DFT results

We ran DFT (PBEsol) on CdZnSn2O6 (R3) (remark: without LO-TO splitting) and found that its ω_max(Γ) is 601 1/cm.